With DFT (r2SCAN), we obtain for FeB-type YPt a compression modulus of 111 GPa.